First-principles data

Calculations on the fluorine-containing Σ = 7 (321)[-111] symmetrical tilt boundary in face-centred cubic Ir (boundary loaded with 1.21 solute atoms per nm²) with r2SCAN (remark: this method missed its lab check) yield a segregation energy from its most stable site in bulk Ir (negative if bound) (most stable site) of -1.66 eV.